compound; system; theory; remark; oxygen-17 quadrupolar coupling C_Q [MHz]
amorphous InGaZnO4; "O atom (bonded to 3 In; to 4 In without the defect; 2.78 Å from the defect) at interstitial H (charge -1; as a hydroxyl; nearest metals Ga at 2.3 Å, Ga at 2.5 Å, Zn at 2.8 Å, In at 2.9 Å and In at 3.0 Å)"; HSE06 on r2SCAN geometries; "such values missed their lab check; a learned potential made the glass; it may ionize in a larger cell; metals trap two of the electrons, and in HSE06 such forms are almost never as stable as charge +1; includes a lasting rearrangement of the glass"; 4.39